Calculated properties

Crystal & System & Functional & Remark & Displacement of Si from the lattice site in charge state -1 [Å] & Displacement of Si from the lattice site in charge state -2 [Å] & Displacement of Si from the lattice site in charge state -3 [Å] \\
\hline
trigonal YOF & Si-on-F substitution & DD-RSH-CAM & this charge state isn't settled & 2.01 & 0.76 & 0.76 \\